First-principles data

According to HSE06, La3Co in Pnma, No. 62 has a density of electronic states g(E) within roughly 0.4 eV on either side of the Fermi level of 0.840 states/eV per atom.

According to r2SCAN-L, Na3Ba3PBi2 in P-62m, No. 189 has an average electron effective mass of 0.18 m_e.

At the r2SCANh level, ordered Ba0.5Sr0.25Ca0.25Te in P2/m, No. 10 shows a calculated electronic band gap of 2.4 eV.

According to HSE06, As substituting for Pt in PtCu3 in Pm-3m (1 in 8) has a density of electronic states g(E) within roughly 0.4 eV on either side of the Fermi level of 0.211 states/eV per atom.

According to r²SCAN, ZrTa6W in Pm-3 has an average volume per atom of 19 A^3/atom.

At the HSE12s level, Ti5In2Sb (100) in I4/mmm, No. 139 (film 6.2 angstroms in thickness) (remark: doubtful: it includes the strain energy of another functional's geometry) shows a surface energy of 1.6 J m-2.

According to r2SCAN+rVV10, Pt5Ni4 in C2/m, No. 12 has a density of electronic states g(E) within roughly 0.2 eV on either side of the Fermi level of 1.055 states/eV per atom, a spin polarization near EF of -64.34 % and a maximum local spin moment of 0.968 Bohr magnetons.

At the AM05 level, Ti at the vanadium position (Ti_V) (site 4 of 7) in V15W in Cmmm, No. 65 (6.67% Ti doping) shows a density of electronic states g(E) within roughly 0.4 eV on either side of the Fermi level of 1.628 states/eV per atom.

According to r²SCAN, Si at the Ti position (Si_Ti) in delta′-dititanium nitride (12.5% Si doping) has a density of electronic states g(E) within roughly 0.4 eV on either side of the Fermi level of 0.486 states/eV per atom.

According to HSE06, LiMg2Ni3H9 in P-3m1, No. 164 has a density of electronic states g(E) within roughly 0.4 eV on either side of the Fermi level of 0.107 states/eV per atom.

According to SOGGA, Cd at the Al position (Cd_Al) (8-fold site) in HfNi4Al3 in R-3m, No. 166 (substitution level 1/12) has a density of electronic states g(E) within roughly 0.4 eV on either side of the Fermi level of 0.501 states/eV per atom.

According to SevenNet-0 (machine-learned potential), ordered K2.5Rb1.5ThSe4 in P1, No. 1 has an excess enthalpy over a mechanical mixture of C2/m K4ThSe4 and C2/m Rb4ThSe4 of 2.739 meV atom⁻¹.

At the HSE06 level, Cd4ZnS3Se2 in Cm shows an average volume per atom of 26 A^3/atom.

According to HISS, neutral antisite vanadium on the Te sublattice (next to 3 Mn) in a sheet of VMn3Te8 (36 atoms/cell) (remark: doubtful: the moment doesn't fit the electron count, so bands are partly filled on this k-mesh) has a calculated occupied-unoccupied gap of 0.000 eV, a total magnetization of the cell of 37.98 Bohr magnetons and a maximum local spin moment of 4.267 Bohr magnetons.

According to r2SCAN+rVV10, a 2D sheet of CoSb2O3Br2 (remark: not the ground state) has a maximum local spin moment of 2.541 Bohr magnetons.

According to HSE06, Au3Cu in Cmmm has a calculated electronic band gap of 0.0 eV. Experiment gives Au3Cu (ordered L1_2, Pm-3m) a band gap of 0 eV (metallic, no gap).

According to optB88-vdW, Hf substituting for La in La2IrIn8 in Cmmm (1 in 6) has a density of electronic states g(E) within roughly 0.4 eV on either side of the Fermi level of 0.407 states/eV per atom.

At the HSE06 level, Ti at the Sc position (Ti_Sc) in Sc6TeO12 in R-3, No. 148 (substitution level 1/12) shows a calculated largest gap near EF of 2.603 eV, a calculated occupied-unoccupied gap of 1.357 eV, a total magnetization of the cell of 1 Bohr magnetons and a maximum local spin moment of 0.160 Bohr magnetons.

At the PBEsol level, neutral antisite Cu on the Sc sublattice (Cu_Sc) (12-fold site) in Sc2Cu2Si3 in P2_1/m, No. 11 (28-atom host supercell, chemical potentials taken from the elemental phases) shows a ΔEf of 3.0 eV.

At the DD-RSH-CAM+SOC level, Se at the S position (Se_S) in Bi2SO6 in C2/c, No. 15 (substitution level 1/4) shows a calculated largest gap near EF of 4.213 eV and a calculated occupied-unoccupied gap of 4.213 eV.

According to r2SCAN+SOC, BaCaZn (110) in P4/mmm, No. 123 (film 8.2 angstroms in thickness) (remark: doubtful) has a density of electronic states g(E) within roughly 0.2 eV on either side of the Fermi level of 1.012 states/eV per atom.

According to GW (G₀W₀@PBEsol), a (100) slab of MgBiS2Br (roughly 13 angstroms thick, using the ordered phase's crystallographic axes, outermost bismuth atoms replaced by lanthanum) has a calculated electronic band gap of 3.0 eV.

At the r²SCAN level, I substituting for Te (site 5 of 7) in MgCd5HgTe7 in P1 (1 in 14) shows a unit-cell parameter a of 4.694 Å, a unit-cell parameter b of 10.39 Å, a unit-cell edge length c of 11.43 Å, a ⟨d⟩ from the doped site to its 4 NNs of 3.111 Å and a per-atom volume change ΔV/V0 of 2.331 %.

According to HSE12, strontium selenite (100) in P2_1/m, No. 11 (film 8.4 angstroms in thickness) has an ionization potential (IP) of 6.4 eV.